DFT results

monoclinic HfO2, copper at an interstitial site, total spin moment of 1 μB in the +2 charge state and 0 μB in the +1 charge state
functional: hybrid DFT (HSE06)
remark: one vibration describes it poorly; the host also self-traps holes; such barriers missed their lab check, and real ones can be far lower
classical activation energy for hole capture at charge +1, from the CC diagram: 0.17 eV
Marcus activation energy for hole capture by the defect in charge state +1: 0.08 eV